Computed values

| compound | symmetry | system | functional | DOS near E_F (about ±0.4 eV) [states/eV per atom] |
|---|---|---|---|---|
| Sr2Ir2Al7Cd | P2/m | - | r2SCAN | 0.344 |
| Mo2Se8TaTi | #187 | lattice fixed to that of TiMo2TaS8 | r2SCAN+rVV10 | 0.297 |